the gas-phase dissociation In(CH2Ph)Cl2⁺ → In(CH2Ph)Cl⁺ + Cl
functional: ωB97M-V//ωB97X-D3(BJ)
remark: not checked against measurements
ΔE_diss(0 K): 2.38 eV

gas-phase dissociation TiCpH2⁻ → TiCpH + H⁻
functional: ωB97M-V//ωB97X-D3(BJ)
remark: not checked against measurements
ΔE_diss(0 K): 2.64 eV

the gas-phase dissociation Ni(EtCp)2⁻ (rearranged) → Ni(EtCp) + EtCp⁻
functional: ωB97M-V//ωB97X-D3(BJ)
remark: not checked against measurements
ΔE_diss(0 K): 2.41 eV

gas-phase dissociation WPhCl5⁺ → WPhCl4⁺ + Cl
functional: ωB97M-V//ωB97X-D3(BJ)
remark: not checked against measurements
ΔE_diss(0 K): 1.04 eV

gas-phase Br-loss channel [RuO₂Br₂]⁺ → [RuO₂Br]⁺ + Br
functional: ωB97M-V//ωB97X-D3(BJ)
remark: not checked against measurements; a ground state's spin is unsure
ΔE_diss(0 K): 2.04 eV

the gas-phase dissociation Ti(OtBu)3⁻ → Ti(OtBu)2⁻ + OtBu
functional: ωB97M-V//ωB97X-D3(BJ)
remark: not checked against measurements
ΔE_diss(0 K): 4.24 eV

Cl⁻ formation from gas-phase IrClBr⁻ by neutral loss of IrBr
functional: ωB97M-V//ωB97X-D3(BJ)
remark: not checked against measurements
ΔE_diss(0 K): 3.40 eV

the gas-phase dissociation Mo(tBu)F5⁺ (in loosely held pieces) → MoF5⁺ + tBu
functional: ωB97M-V//ωB97X-D3(BJ)
remark: not checked against measurements
ΔE_diss(0 K): 3.98 eV

NiBr⁻(g) → Ni⁻(g) + Br(g)
functional: ωB97M-V//ωB97X-D3(BJ)
remark: not checked against measurements; includes a large, rough spin-orbit shift; the double hybrid and the other functionals disagree; a ground state's spin is unsure
ΔE_diss(0 K): 3.74 eV

gas-phase dissociation [(CuI)2]⁺ → CuI⁺ + CuI
functional: ωB97M-V//ωB97X-D3(BJ)
remark: not checked against measurements; includes a large, rough spin-orbit shift
ΔE_diss(0 K): 2.36 eV

gas-phase dissociation MoCpCl(CO)2⁻ → MoCpCl(CO)⁻ + CO
functional: ωB97M-V//ωB97X-D3(BJ)
remark: not checked against measurements
ΔE_diss(0 K): 2.02 eV

the gas-phase dissociation ZnBr⁺ → Zn⁺ + Br
functional: ωB97M-V//ωB97X-D3(BJ)
remark: not checked against measurements
ΔE_diss(0 K): 2.34 eV